Simulation summary

## orthorhombic CsPbBr$_{3}$(0 1 0) slab, slab thickness = 9.1 Å
HSE results
electron affinity: 2.37 eV

## Co7 Si6 Zr4 [No. 229]
SCAN results
density of states within about 0.4 eV of the Fermi level: 0.508 states/eV per atom

## Nb1 Pt2 Se6 [No. 164]
GFN1-xTB (tight binding) results
density of states within about 0.4 eV of the Fermi level: 0.914 states/eV per atom

## As3 Ca2 Cs1 Rb4 [No. 139], neutral As vacancy defect (VAs) (4-fold site), 30-atom host supercell, chemical potentials taken from the elemental phases
LDA results
remark: doubtful: it includes the strain energy of another functional's geometry
formation energy: 4.31 eV

## costibite CoSbS, neutral antisite S on the Co sublattice (SCo), 24-atom host supercell, chemical potentials taken from the elemental phases
GGA-PBE results
remark: doubtful: it includes the strain energy of another functional's geometry
formation energy: 3.10 eV

## Ga3 In1 Se3 Te1 [No. 156], neutral antisite Te on the Ga sublattice (TeGa) (site 2 of 3), +2% biaxial strain in the (0001) plane of the ordered structure, 32-atom supercell, referenced to the pure elements
PBE+D3(BJ) results
formation energy: 2.21 eV

## ordered Sn$_{0.5}$Ge$_{0.5}$S [No. 11], isolated sheet, 1 monolayer
rev-vdW-DF2 results
ionization potential: 5.01 eV

## monoclinic NiWO$_{4}$(0 0 1) slab, slab thickness = 5.0 Å
LAK results
remark: doubtful: it includes the strain energy of another functional's geometry
surface energy: 1.19 J/m2

## Na1 P1 Zn1(1 0 0) slab [No. 129], slab thickness = 6.0 Å
PBE+D3 results
electron affinity: 3.15 eV

## ordered HfS$_{1.5}$Se$_{0.5}$ [No. 8], isolated sheet, 2L
LDA results
hole mass (harmonic mean over directions): 0.209 m_e

## Mg2CdSnZn4O8 [P1]
GGA-PBEsol results
formation energy: -1.65 eV/atom

## Co1 Cu1(0 0 1) slab [No. 59], slab thickness = 10.0 Å
GGA-PBEsol results
work function: 4.39 eV